Computed values

wurtzite AlN (P63mc), Co on Al's site, net spin 5 μB at charge +1 and 4 μB at charge 0
functional: DD-r²SCAN
configuration-coordinate difference ΔQ between the q = +1 and q = 0 equilibrium geometries: 0.70 amu^½ Å
peak atomic displacement for the +1/0 charge-state pair: 0.06 angstrom